{"compound": "(100)-oriented Si substrate (2×1, every dimer atom bonded to one H) relative to an amorphous SiO2 substrate (4.1 OH/nm²)", "system": "initial uptake of Ge2H6 with no inhibitor, partial pressure of the precursor: 10 Pa", "method": "transition-state theory on r²SCAN+rVV10 (no better than guessing on published processes)", "remark": "this method missed its lab check on sticking probabilities; first steps on ideal surfaces, not a film's selectivity; one patch of a glass that a learned potential made; the slab has a lower form; this approach missed its lab check on selectivity", "log10 of the uptake rate on H-terminated Si over that on SiO2 (400 °C)": -4.2, "log10 of the uptake rate on H-terminated Si over that on SiO2 (500 °C)": -3.5, "log10 of the uptake rate on H-terminated Si over that on SiO2 (600 °C)": -3.1}